Formula	Case	Theory	Remark	Thermochemical threshold Eth(0 K) [eV]
gas-phase DEA reaction e⁻ + MoH → Mo⁻ + H	-	PBE0-D3(BJ)//ωB97X-D3(BJ)	not checked against measurements	1.91
process e⁻ + ZnH(SiH3) → ZnH⁻ + SiH3 (DEA, gas phase)	-	CCSD(T)//ωB97X-D3(BJ)	not checked against measurements	2.14
gas-phase negative ion formation via e⁻ + GeH3(CF3) → GeH2(CF3)⁻ + H	-	PBE0-D3(BJ)//ωB97X-D3(BJ)	not checked against measurements	1.15
gas-phase negative ion formation via e⁻ + C2HCl3 → CCl2CCl⁻ + H	parent molecule: trichloroethylene	B2GP-PLYP-D3(BJ)//ωB97X-D3(BJ)	not checked against measurements	2.10